- Pt2YB2 (#15): DFT-r2SCAN elastic constant (C11) 315 GPa, elastic constant (C12) 131 GPa, elastic constant (C13) 122 GPa, elastic constant (C22) 201 GPa, elastic constant (C23) 175 GPa, elastic constant (C33) 337 GPa
- Sr3B6O13H2 (#2): DFT-r2SCAN elastic constant (C11) 173 GPa, elastic constant (C12) 63.4 GPa, elastic constant (C13) 59.0 GPa, elastic constant (C22) 152 GPa, elastic constant (C23) 54.6 GPa, elastic constant (C33) 157 GPa
- KBC4O8 (#63): DFT-r2SCAN elastic constant (C11) 32.0 GPa, elastic constant (C12) 0.3 GPa, elastic constant (C13) -0.7 GPa, elastic constant (C22) 99.1 GPa, elastic constant (C23) 5.2 GPa, elastic constant (C33) 34.1 GPa
- GaRh2Y (#166): DFT-r2SCAN elastic constant (C11) 250 GPa, elastic constant (C12) 96.3 GPa, elastic constant (C13) 108 GPa, elastic constant (C33) 265 GPa, elastic constant (C44) 47.6 GPa, elastic constant (C14) 12.2 GPa
- Al2InSr5 (#140): DFT-r2SCAN elastic constant (C11) 34.8 GPa, elastic constant (C12) 22.2 GPa, elastic constant (C13) 17.3 GPa, elastic constant (C33) 35.6 GPa, elastic constant (C44) 17.4 GPa, elastic constant (C66) 21.1 GPa
- Bi2(SeO3)3 (P21/c): DFT-r2SCAN elastic constant (C44) 30.8 GPa, elastic constant (C55) 12.5 GPa, elastic constant (C66) 18.6 GPa, elastic constant (C15) -12.0 GPa, elastic constant (C25) 2.0 GPa, elastic constant (C35) -0.8 GPa
- Zr2InTe4 (#10): r2SCAN+rVV10 elastic constant (C46) -2.0 GPa
- BaCaCuS3 (C2/m): DFT-r2SCAN elastic constant (C44) 24.9 GPa, elastic constant (C55) 6.2 GPa, elastic constant (C66) 36.0 GPa, elastic constant (C15) 7.0 GPa, elastic constant (C25) 3.0 GPa, elastic constant (C35) 8.9 GPa
- Ba2Mn2TiSi2O13P (#2): r2SCAN+U elastic constant (C24) 1.8 GPa, elastic constant (C25) 1.8 GPa, elastic constant (C26) 0.9 GPa, elastic constant (C34) -5.3 GPa, elastic constant (C35) 2.4 GPa, elastic constant (C36) 1.3 GPa
- MoMgLa2O6 (#14): r2SCAN+U elastic constant (C11) 263 GPa, elastic constant (C12) 133 GPa, elastic constant (C13) 106 GPa, elastic constant (C22) 213 GPa, elastic constant (C23) 95.6 GPa, elastic constant (C33) 264 GPa
- monoclinic CuF2 (#14): DFT-r2SCAN elastic constant (C46) -8.7 GPa
- BiAgOSe (#129): DFT-r2SCAN elastic constant (C11) 139 GPa, elastic constant (C12) 71.8 GPa, elastic constant (C13) 53.2 GPa, elastic constant (C33) 104 GPa, elastic constant (C44) 25.5 GPa, elastic constant (C66) 52.6 GPa
- Al2Ga2Mn11V (#166): DFT-r2SCAN elastic constant (C11) 202 GPa, elastic constant (C12) 55.3 GPa, elastic constant (C13) 26.4 GPa, elastic constant (C33) 228 GPa, elastic constant (C44) 47.6 GPa, elastic constant (C14) 35.7 GPa
- Na2B2Se7 (C2/c): DFT-r2SCAN elastic constant (C44) 5.1 GPa, elastic constant (C55) 18.6 GPa, elastic constant (C66) 8.6 GPa, elastic constant (C15) 9.1 GPa, elastic constant (C25) 0.1 GPa, elastic constant (C35) 8.2 GPa
- GaCo3 (#139): DFT-r2SCAN elastic constant (C11) 200 GPa, elastic constant (C12) 146 GPa, elastic constant (C13) 165 GPa, elastic constant (C33) 195 GPa, elastic constant (C44) 132 GPa, elastic constant (C66) 109 GPa
- Nb3K2Br9 (#12): r2SCAN+rVV10 (remark: elastically unstable) elastic constant (C44) -0.5 GPa, elastic constant (C55) 8.2 GPa, elastic constant (C66) 7.5 GPa, elastic constant (C15) 2.3 GPa, elastic constant (C25) -1.9 GPa, elastic constant (C35) 1.3 GPa
- SiSe2O6 (#14): DFT-r2SCAN elastic constant (C46) 8.6 GPa
- Cs5GeP3 (#62): r2SCAN+rVV10 elastic constant (C11) 37.1 GPa, elastic constant (C12) 16.4 GPa, elastic constant (C13) 8.5 GPa, elastic constant (C22) 31.7 GPa, elastic constant (C23) 13.0 GPa, elastic constant (C33) 26.9 GPa
- Bi7Cs3Se12 (#8): r2SCAN+rVV10 elastic constant (C44) 23.7 GPa, elastic constant (C55) 19.5 GPa, elastic constant (C66) 15.3 GPa, elastic constant (C15) 3.5 GPa, elastic constant (C25) -2.7 GPa, elastic constant (C35) 6.3 GPa
- NiTiB3 (#63): DFT-r2SCAN elastic constant (C44) 161 GPa, elastic constant (C55) 189 GPa, elastic constant (C66) 159 GPa
- Ga2Pd2Ir (#65): DFT-r2SCAN (remark: elastically unstable) elastic constant (C11) 287 GPa, elastic constant (C12) 155 GPa, elastic constant (C13) 114 GPa, elastic constant (C22) 270 GPa, elastic constant (C23) 123 GPa, elastic constant (C33) 282 GPa
- PbLiP3O9 (#2): DFT-r2SCAN elastic constant (C24) -5.2 GPa, elastic constant (C25) 0.7 GPa, elastic constant (C26) -1.2 GPa, elastic constant (C34) -6.7 GPa, elastic constant (C35) 11.1 GPa, elastic constant (C36) 3.6 GPa
- Nd2Si2O7 (#14): DFT-r2SCAN elastic constant (C44) 52.8 GPa, elastic constant (C55) 41.5 GPa, elastic constant (C66) 31.0 GPa, elastic constant (C15) 10.5 GPa, elastic constant (C25) 15.9 GPa, elastic constant (C35) 27.4 GPa
- (C8H14N2)Cl2 (#2): r2SCAN+rVV10 elastic constant (C11) 22.2 GPa, elastic constant (C12) 8.1 GPa, elastic constant (C13) 13.8 GPa, elastic constant (C22) 26.6 GPa, elastic constant (C23) 17.2 GPa, elastic constant (C33) 47.4 GPa
- Ga8Zn2Mg (#12): DFT-r2SCAN elastic constant (C11) 65.4 GPa, elastic constant (C12) 49.3 GPa, elastic constant (C13) 48.5 GPa, elastic constant (C22) 93.6 GPa, elastic constant (C23) 48.6 GPa, elastic constant (C33) 59.2 GPa
- Pd13Se2 (#2): DFT-r2SCAN elastic constant (C44) 49.2 GPa, elastic constant (C55) 40.8 GPa, elastic constant (C66) 27.3 GPa, elastic constant (C14) -11.9 GPa, elastic constant (C15) 28.3 GPa, elastic constant (C16) -10.4 GPa
- C8H5FO4 (#11): r2SCAN+rVV10 elastic constant (C44) 0.9 GPa, elastic constant (C55) 8.0 GPa, elastic constant (C66) 2.4 GPa, elastic constant (C15) 0.6 GPa, elastic constant (C25) -2.4 GPa, elastic constant (C35) -4.6 GPa
- SrY2RhO6 (P21/c): DFT-r2SCAN elastic constant (C11) 230 GPa, elastic constant (C12) 103 GPa, elastic constant (C13) 78.2 GPa, elastic constant (C22) 285 GPa, elastic constant (C23) 72.4 GPa, elastic constant (C33) 136 GPa
- AgNiY4 (#216): DFT-r2SCAN elastic constant (C11) 90.5 GPa, elastic constant (C12) 43.7 GPa, elastic constant (C44) 25.6 GPa
- C5H6BiCl4N (#9): r2SCAN+rVV10 elastic constant (C44) 1.2 GPa, elastic constant (C55) 3.4 GPa, elastic constant (C66) 4.5 GPa, elastic constant (C15) 2.4 GPa, elastic constant (C25) -1.5 GPa, elastic constant (C35) -1.6 GPa
- Sc4HfP5 (Immm): DFT-r2SCAN elastic constant (C44) 63.7 GPa, elastic constant (C55) 107 GPa, elastic constant (C66) 64.0 GPa
- ZnCo(HPO3)2·5H2O (#2): r2SCAN+U elastic constant (C11) 42.3 GPa, elastic constant (C12) 17.3 GPa, elastic constant (C13) 15.6 GPa, elastic constant (C22) 41.6 GPa, elastic constant (C23) 21.2 GPa, elastic constant (C33) 66.4 GPa